[GGA-PBEsol] NbFeRh6 (P4/mmm): average DOS within approximately ±0.4 eV of the Fermi level = 0.854 states/eV per atom, spin polarization P close to the Fermi level = 10.12 %, highest spin magnetic moment among all atomic sites = 3.041 Bohr magnetons
[HSE12s] RbCrVCl6 (P312, No. 149), (11-20) surface plane, film 12.4 angstroms in thickness (remark: doubtful: the result may owe much to the strain of another method's geometry): EA = 5.1 eV
[r²SCAN+D3(BJ)] W3GeSi5 (Fmm2, No. 42), As_Si center (next to 1 Ge, 4 Si and 5 W), on 1 of 15 sublattice sites (remark: doubtful: it includes the strain energy of another functional's geometry): energy of substitution = 1.3 eV
[r²SCAN] Nb8As3P5 (Cmm2, No. 35), neutral V_Nb center (site 3 of 5), 32-atom host supercell, chemical potentials taken from the elemental phases: E_f = 4.7 eV
[r²SCAN] CuGeAsS (R3m, No. 160): average DOS within approximately ±0.4 eV of the Fermi level = 0.092 states/eV per atom
[HSE] BaH2SiP4O14 (P-1, No. 2), Ge_P center (site 2 of 2), on 1 of 8 sublattice sites: theoretical largest eigenvalue gap in the neighborhood of the Fermi level = 5.075 eV, theoretical E_LUMO − E_HOMO = 2.098 eV, total spin magnetic moment of the cell = 1 Bohr magnetons, highest spin magnetic moment among all atomic sites = 0.797 Bohr magnetons
[GGA-PBEsol] Cs2SnHg2Te4 (C2/m, No. 12), (010) surface plane, film 9.4 angstroms in thickness: ionization potential (IP) = 4.0 eV
[DFT-LDA] TiRhAs, film with its surfaces parallel to the (110) planes, ca. 8 Å thick, in the ordered crystal's own setting, outermost As sites occupied by Sb (remark: doubtful): electron work function = 4.5 eV
[r²SCAN] Au3Cu2 (Immm, No. 71), (001) surface plane, film 22.5 angstroms in thickness: average nearest-neighbor distance = 2.666 angstrom, z_max − z_min of the slab's atomic positions = 21.17 angstrom, smallest interatomic separation = 2.647 angstrom
[r²SCAN] stannite silver zinc tin sulfide, Ru_Ag center, on 1 of 10 sublattice sites: total spin magnetic moment of the cell = 3.006 Bohr magnetons, highest spin magnetic moment among all atomic sites = 1.986 Bohr magnetons
[HSE] ZrTiN (C2/m), (001) surface, 9.9 Å film: electron work function = 3.8 eV
[GGA-PBEsol] CsPdBr3 (C2/m, No. 12) (remark: doubtful): electron band mass = 2.37 m_e
[PET-OMat-S (machine-learned potential)] Cs2NaTiBr6 (Fm-3m, No. 225), (110) surface plane, film 7.7 angstroms in thickness: γ_surf = 0.1 J/m^2
[GGA-PBEsol] magnesium aluminate spinel (Fd-3m, No. 227), Er_Mg center, on 1 of 8 sublattice sites: energy of substitution = 1.1 eV
[r²SCAN] Fe6CoNi (R-3m, No. 166), neutral V_Fe center (next to 1 Co, 4 Fe and 3 Ni), supercell of 32 atoms: average nearest-neighbor outward relaxation at the defect site = -0.062 angstrom, maximum host-atom displacement Δr_max = 0.154 angstrom
[r²SCAN] Ca2Ir3Si (R-3m, No. 166), neutral V_Ir center, 24-atom host supercell, chemical potentials taken from the elemental phases: E_f = 1.4 eV